Computed values

| formula | space group | functional | magnetic moment per atom [Bohr magnetons per atom] |
|---|---|---|---|
| Ta₄BeSi₃As₄ | P-42m | r2SCAN meta-GGA | 0.00 |
| Ba₂HfTaO₆ | P-3m1 | r2SCAN meta-GGA | 0.00 |
| SrPbW₂O₈ | I-4 | r²SCAN+rVV10 | 0.00 |
| CsAuIn2S4 | P-3m1 | r²SCAN+rVV10 | 0.00 |
| NaInSe₂ | I-42d | r2SCAN meta-GGA | 0.00 |
| Ra₂ZrTaO₆ | P6₃/mmc | r2SCAN meta-GGA | 0.00 |
| Sc₇Hg₄B₁₂ | P-3m1 | r2SCAN meta-GGA | 0.00 |
| Ra₂OsO₆ | Pnnm | r2SCAN meta-GGA | 0.00 |
| InSiSe₃ | R-3 | r²SCAN+rVV10 | 0.00 |
| CuCd₂InSe₄ | I-42m | r²SCAN+rVV10 | 0.00 |
| RaMnO₃ | P6₃/mmc | r²SCAN+U | 0.00 |
| Pt₃AsTe₅ | P31m | r2SCAN meta-GGA | 0.00 |
| GeSi | P-6m2 | r2SCAN meta-GGA | 0.00 |
| Cs₂MgGeSe₄ | I-42m | HSE06+D3 | 0.00 |
| In | Cmcm | r²SCAN+rVV10 | 0.00 |
| Na₄BaSrO₄ | P-3m1 | r2SCAN meta-GGA | 0.00 |